[DFT-LDA] Cu4TiTe4 [I-42m], bismuth at the tellurium position (BiTe), 1/16 substitution (remark: doubtful): cell spin magnetic moment = 0.116 μ_B, largest atomic spin magnetic moment = 0.037 μ_B
[hybrid DFT (HSE06)] HgGeS, (11-20) film, about 9 Å thick (remark: doubtful: this k-mesh is coarse for a metal): E_vac − E_VBM = 5.09 eV
[SevenNet-0 (machine-learned potential)] Br2 K2 O1 Rb2 [I4/mmm], neutral antisite K on the Rb sublattice, 35-atom supercell, referenced to the pure elements: ΔEf = -0.01 eV
[MS-PBEl] V3CoGaSe8 [R3m], phosphorus at the selenium position (P_Se) (next to 1 Ga and 3 V), 1/16 substitution: cell spin magnetic moment = 9 μ_B, largest atomic spin magnetic moment = 1.428 μ_B